Simulation summary

compound & case & theory & remark & result \\
\hline
polar orthorhombic (Pca21) ZrO2 with In on 6.25% of the cation sites and Ta on 6.25% of the cation sites & stress-free, one quasi-random Zr28In2Ta2O64 cell & HSE06 hybrid DFT & not checked against measurements & cell length a 5.271 Å; unit-cell edge b 5.049 Å; lattice constant c 5.081 Å \\
a-Al2O3 with an OH site density of 7.2 sites/nm² & MoO2Cl2 adsorbed on a full inhibitor layer of trichloro(propyl)silane (bound by Si(nPr)Cl3 + H* → SiC3H7Cl2* + HCl; 2.7 per nm²), surface cell area 1.11 nm² & r2SCAN+rVV10 & one patch of a glass that a learned potential made; the slab has a lower form & closest approach of the molecule's O to any surface H atom 1.90 Å; precursor Mo height above the top non-hydrogen atom of the undisturbed layer -2.2 Å; net molecular charge in the adsorbed state (Bader partitioning) -0.02 e \\
pristine CoSi2(111) terminated by a complete Si–Co–Si triple layer & Si atom (in Cl2Si; bonded to 2 Cl, and to Co of the surface) of reacted SiCl4 (split into Cl2Si (on Co) and 2 × Cl (on Co and Si)), adsorbed at a surface density of 0.91 × 10¹⁴ per cm² & r2SCAN on r2SCAN+rVV10 geometries & other products may be lower & ground-state q_Bader(Si) 1.74 e; Bader charge of Si with the core hole (hole charge included) 0.92 e; ΔN_Bader of the adsorbate (core-hole state minus ground state, overestimates charge transfer) 1.34 \\
amorphous InGaZnO4 of low density (5.53 g/cm³) & O atom (bonded to 2 In, 1 Ga and 1 Zn; 3.57 Å from the defect) at an O vacancy holding one H (charge -1; as H on metal; the missing O was bonded to 3 In and 1 Ga; nearest metals Zn at 1.4 Å, In at 1.8 Å, In at 2.3 Å, Ga at 3.0 Å and Ga at 3.5 Å) & HSE06 on r2SCAN geometries & such values missed their lab check; a learned potential made the glass; metals trap two of the electrons, and in HSE06 such forms are almost never as stable as charge +1; includes a lasting rearrangement of the glass & C_Q(¹⁷O) -1.82 MHz \\
PSG with a cation fraction P/(P + Si) of 1/9 (model Si32P4O74) & reaction P-O + H2 → P-H + H-O of one molecule with one P-O bond, at one 1.55 Å bond chosen for a low-energy saddle point, where the P under attack has 4 O neighbours and the leaving O has 1 P and 1 Si, its other bond lying at 147° to this one & r2SCAN+rVV10 & the glass is a bond-switching model & ZPE correction to the energy of the unreacted molecule next to the bond (relative to the free gas and bare glass) 0.09 eV; ΔZPE of reaction (vs. free molecule + bare glass) 0.29 eV \\
reaction N2* → 2 N* on Si-terminated HfSi(210) (axes b < c < a) & - & RPBE//rev-vdW-DF2 & - & activation energy from the adsorbed reactant 1.26 eV; TS energy vs. gas-phase reactant 0.91 eV \\
the aqueous equilibrium [In(OH)(H2O)5]²⁺ ⇌ [In(OH)2(H2O)4]⁺ + H⁺ & - & ωB97M-V/C-PCM//B3LYP-D4 with no outer waters and a literature proton hydration energy & the same calculation in ωB97M-V/SMD missed its lab check & pKa (25 °C) -4.1 \\
dissociative attachment process e + NbS2 → S⁻ + NbS in the gas phase & - & PBE0-D3(BJ)//ωB97X-D3(BJ) & not checked against measurements & E_th (thermochemical, 0 K) 2.80 eV \\
isolated neutral Rh–Bi diatomic system & unrestricted formalism, lowest electronic state obtained & scalar-relativistic Hartree-Fock & unlike r2SCAN's & excess of α over β electrons at an interatomic distance of 0.6 Å 2; excess of α over β electrons at an interatomic distance of 1.6 Å 2; excess of α over β electrons at an interatomic distance of 1.8 Å 4; excess of α over β electrons at an interatomic distance of 2 Å 4; excess of α over β electrons at an interatomic distance of 2.2 Å 4 \\
(110) ZnF2 & reaction ZnCl* + F* + SiCl4(g) → ZnCl2* + SiFCl3(g) at a top Zn atom (originally bonded to 5 F), 1.65 nm² supercell & rev-vdW-DF2//r2SCAN+rVV10 & not checked against measurements; a state may be metastable & reaction energy ΔE for taking up the ligand -0.74 eV \\
reaction Cu(acac)2* → Cu(acac)* + acac* on Al-terminated θ-CuAl2(001) precovered with 3.8 CH3 per nm² & 1.83 nm² cell, acac: acetylacetonate & rev-vdW-DF2 & the barrier may be far too high, as the path may not begin at the reactant's lowest pose; the surface itself rearranges; the layer rearranges into a higher form than its reference, and a lower one may exist; the search may have missed a lower arrangement of the layer; an earlier saddle may be higher & stretched Cu-O bond length in the TS geometry (bond breaking) 2.28 Å; imaginary frequency of the transition state (magnitude, rigid slab) 35 cm^-1; total net Bader charge of the adsorbed species in the TS geometry -3.62 e; ZPE correction to the forward barrier -0.04 eV \\
gaseous CoOI & name: iodooxocobalt & ωB97M-V//ωB97X-D3(BJ) & - & spin multiplicity of the ground state 5 \\
H abstraction from HCOOH* by Me-amd* yielding HCOO* and HMe-amd* on the (10-15) surface of ruthenium & HMe-amd: N,N'-dimethylacetamidine, Me-amd: N,N'-dimethylacetamidinate & r2SCAN+rVV10//rev-vdW-DF2 & not checked against measurements & ΔE_rxn (species adsorbed separately) -0.82 eV \\
clean Au(111) & ordered monolayer of the phosphonic acid C6H7O3P (R-PO(OH)2 → RPO3H* + ½ H2, R = phenyl) & optB88-vdW on rev-vdW-DF2 geometries & this kind of calculation missed its lab check; without the herringbone reconstruction & energetically most favorable coverage on a per-molecule basis (out of 3.43, 3.92 and 4.58) 4.58 molecules/nm² \\
first transition state for H3PO4-assisted hydrolysis of the Si–N bond in Si(CH3)(NH2)2-NHSiH3 (SiCN cluster model) in aqueous solution & 3 further explicit waters, etchant at 1 mol/L, associative path; at this point: Si-O forms & B3LYP-D4/C-PCM & - & Si-N bond distance (bond to the leaving group) 1.733 Å; magnitude of the imaginary frequency ν‡ 75 cm^-1; forming Si–O bond distance 2.734 Å; angle between the forming bond and the leaving-group bond 73 deg \\
(100) HfF4 & reaction Hf* + 4 F* + 4 SiH4(g) → Hf vacancy + HfH4(g) + 4 SiH3F(g) at a top Hf atom (originally bonded to 6 F), 1.52 nm² supercell & HSE06-D3(BJ)//r2SCAN+rVV10 & r2SCAN+rVV10 missed its lab check on which materials etch & ΔE_rxn per atom removed (overall reaction) 8.04 eV \\